When NaAg3HfTe4 [P-43m, #215] is calculated with r²SCAN, the formation energy from the elements is -0.59 eV atom⁻¹.

We ran r²SCAN+rVV10 on LiBiAl6V8O32 [R3, #146] and found that its ρ is 3.71 g/cc, its decomposition energy (negative if stable) is 169 meV atom⁻¹ and its crystal binding energy relative to isolated atoms is 5.82 eV atom⁻¹.

When CuGaAlO4 [P4122] is calculated with r²SCAN+U, the V/N is 9.8 Å3/atom.

We ran r²SCAN on a (001) slab of La3Ti20N30 [P2/m, #10] and found that its E_surf is 1.20 J m⁻².

We ran r²SCAN on Mg12Ni5Ti2O21 [C2] (remark: the magnetic order is undecided) and found that its magnetization M is 0.05 Bohr magnetons per atom.

When RaTe [Pm-3m, #221] is calculated with HSE06, the calculated direct band gap is 1.81 eV and the calculated Eg^SOC is 1.66 eV.

When Ca4Ta2O9 [P-3c1] is calculated with r²SCAN, the V/N is 13.4 Å3/atom.

When RbSbO3 [R-3, #148] is calculated with r²SCAN+rVV10, the calculated electronic band gap is 3.48 eV.